First-principles data

Within r2SCAN, Ba2CaPd4Ge3 (P-4m2) is found to have a colour CIELAB (L*) of 70, a colour CIELAB (a*) of 14, a colour CIELAB (b*) of 2 and a colour CIELAB (C*) of 14. Y$_2$Pt$_3$Al$_4$Si (No. 115) was studied in r2SCAN, where its unscreened plasma energy of free electrons equals 4.74 eV, its least unscreened plasma energy over polarisations equals 2.54 eV, its lowest plasmon equals 16.13 eV, its plasmonic quality −ε1/ε2 at 633 nm equals 0.22, its sunlight absorbed by an opaque piece equals 38 % and its daylight through a 10 nm film equals 29 %.